Computed values

Compound	Symmetry	Functional	Maximum thickness-mode coupling k_t² for longitudinal bulk acoustic waves [%]	e33,max [C m⁻²]	Maximum thickness-shear electromechanical coupling coefficient k² [%]
NaOH	Imm2	DFT-r2SCAN	21.0	1.26	86.1